Computed values

## KNaGe2H6 (Pm)
r²SCAN results
remark: doubtful: the cell and its end members may not have kept one structure
energy of mixing from KGeH3 and NaGeH3 in the P21/m structure: 14.17 meV/atom